DFT results

According to HSE, a neutral Pt-on-Si antisite (Pt(Si)) in CaPt₄Si₂ in #136 (cell size N_atoms = 28) has a N(E) within ~0.4 eV of EF of 0.304 states/eV per atom.